DFT results

* Si(100)-(2×1), with one Cl on each dimer atom, surface Si atom (bonded to Cl and Si, and to 2 F of the adsorbate; 0.1 Å above the adsorbate-free surface's top heavy atom) beside reacted ClF3 (split into Cl (on Si) and 3 × F (on Si)), coverage 0.85 per nm²: r2SCAN+rVV10 (remark: other products may be lower) bond length Si-Cl 2.02 Å, bond length Si-Si 2.36 Å, bond length Si-F (to the adsorbate) 1.58 Å